Computed values

the transition state of the gas-phase ligand exchange TiBr4 + BCl3 → TiBr3Cl + BBrCl2, singlet path, step 1 of 2 by ωB97X-D3(BJ) → Ti-Br distance (bond that the reaction breaks) 2.43 Å, Ti-Br Mayer bond order (bond that the reaction breaks) 0.89, B-Cl distance (bond that the reaction breaks) 1.84 Å, B-Cl Mayer bond order (bond that the reaction breaks) 1.00, Ti-Cl distance (bond that the reaction forms) 2.66 Å, Ti-Cl Mayer bond order (bond that the reaction forms) 0.40